According to r²SCAN, an O atom (bonded to 2 In and 1 Ga; 2.23 Å from the defect) at an O vacancy (charge +2; the missing O was bonded to 2 In, 1 Ga and 1 Zn; nearest metals Ga at 2.0 Å, Zn at 2.0 Å, In at 2.2 Å, In at 2.7 Å and In at 2.8 Å) in amorphous InGaZnO4 with a low mass density of 5.53 g cm⁻³ (remark: not checked against measurements; a learned potential made the glass; without the cell's charged background, about 0.2 eV higher per unit of positive charge; with the core hole its sign may differ) has an O 1s BE shift (initial state only) vs. mean O BE of the defect-free film of 0.86 eV and an initial-state O 1s core-level binding energy shift relative to the same atom in the defect-free structure of 0.54 eV.